Simulation summary

PBEsol+DMFT predicts that Ni-site Zn in rhombohedral BiF6Ni (R-3) (1 out of 4) has a largest lasting moment of a d shell in the paramagnet of 1.753 μB and a largest instantaneous moment of a d shell of 1.825 μB. PBEsol+DMFT predicts that Ge-site Si in trigonal Al3Ge2RuZr3 (P31m) (1 out of 6) has a largest lasting moment of a d shell in the paramagnet of 0.065 μB and a largest instantaneous moment of a d shell of 1.421 μB. PBEsol+DMFT gives K substituting for Ba in cubic perovskite BaMoO3 (Pm-3m) (1 in 8) a largest lasting moment of a d shell in the paramagnet of 0.409 μB and a largest instantaneous moment of a d shell of 1.756 μB. PBEsol+DMFT predicts that As-site Si in tetragonal AsLa2O2PPd2 (P4mm) (1 out of 4) has a largest lasting moment of a d shell in the paramagnet of 0.022 μB and a largest instantaneous moment of a d shell of 0.806 μB. PBEsol+DMFT gives cubic Co4HfIn4Ni4Zr3 (P-43m) a largest lasting moment of a d shell in the paramagnet of 0.732 μB, a largest instantaneous moment of a d shell of 1.526 μB and a mass enhancement of the quasiparticles of 2.067. PBEsol+DMFT predicts that monoclinic CoRh4 (C2/m) has a largest lasting moment of a d shell in the paramagnet of 0.941 μB, a largest instantaneous moment of a d shell of 1.738 μB and a mass enhancement of the quasiparticles of 1.673. PBEsol+DMFT gives Rh-site Cu in tetragonal HfNi2Rh (P4/mmm) (1 out of 8) (remark: doubtful: differences from other cells or methods may come from unequal k-meshes, smearings or other settings) a largest lasting moment of a d shell in the paramagnet of 0.123 μB and a largest instantaneous moment of a d shell of 1.022 μB. PBEsol+DMFT gives rhombohedral As2CrSc (11-20) (R-3m) (thickness t = 5.6 Å) a largest lasting moment of a d shell in the paramagnet of 3.619 μB and a largest instantaneous moment of a d shell of 3.834 μB.